Computed values

crystal	system	functional	remark	transition level above valence band of 4H-SiC (0/-1) [eV]	transition level above valence band of 4H-SiC (-1/-2) [eV]
interstitial C near the interface of SiO2 on 4H-SiC(11-20)	2.5 Å into the amorphous SiO2 from interface 2, bonded to 2 O + 1 Si at charge +2, bonded to 2 O + 1 Si at charge -2	HISS	one site in one model; includes a wider rearrangement of the stack; its rebonding leaves an atom further out short of a bond; the same calculation in HSE06 missed its lab check	3.00	3.64